Simulation summary

NaAg2AsO4 in I-42m | OFR2 (remark: doubtful) | m$_{h}$* (harmonic average over directions) 2.972 m_e
enargite (Cu$_{3}$AsS$_{4}$), substitutional Sb on the S site (site 2 of 3), site fraction 1/16 | r2SCAN+SOC (remark: doubtful: it includes the strain energy of another functional's geometry) | ΔE$_{sub}$ 1.75 eV